First-principles data

r²SCAN+rVV10 run on Ru(0001) with one hcp-bound O atom per four top-layer Ru atoms (2×2 periodicity), surface O atom (bonded to 3 Ru, and to Hf of the adsorbate; 0.5 Å above the adsorbate-free surface's top heavy atom) beside the adsorbed product of the step HfCl4 → HfCl3* + Cl*, coverage 0.99 per nm² (remark: the product may have lower forms) finished: smallest bonded O–Ru distance = 2.20 Å, length of the longest oxygen–ruthenium bond = 2.49 Å, O–Hf bond length to the adsorbate = 1.93 Å